DFT results

LDA predicts that IF3 (Cmc21) (remark: doubtful) has a hole effective mass (harmonic mean over directions) of 1.276 m₀.
PBE gives Mg₄SSe₂Te (P3m1, No. 156) a ΔEf of -1.18 eV/atom.
r2SCAN0 predicts that SnO2 (P42/nmc) has a calculated direct band gap of 3.717 eV. Experimentally, SnO2 (rutile, P42/mnm) has a band gap of 3.7 eV (0 K).
PBEsol gives CeSb (Fm-3m) (+1% biaxial strain in the (001) plane) a mass density of 6.968 g/cc, an average distance from each atom to its closest neighbor of 3.126 Å, a minimum first-shell coordination distance d_min of Ce of 3.126 Å, a largest Ce–ligand distance in the first coordination shell of 3.159 Å and an ε⊥ (normal to the (001) plane) of -0.049 %.
SCAN predicts that Sn₂ZrTiO₆ (R3m, No. 160) (remark: doubtful: it includes the strain energy of another functional's geometry) has an E − E(Amm2) of -26.90 meV/atom.
GW (G0W0@PBE) gives wurtzite MgTe (biaxial ε∥ = -1.5%, (0001) plane) a calculated direct band gap of 3.572 eV. Experiment gives unstrained MgTe (β, wurtzite, P63mc) a band gap of 3.49 eV (direct).
RPBE predicts that TiTaNbAl₉ (Fmm2, No. 42) has an electronic density of states near the Fermi level (within about 0.4 eV) of 0.273 states/eV per atom.
PBE+U predicts that MnCoVO₄ (C2/m, No. 12) has a net magnetic moment μ of 0.29 μ_B/atom.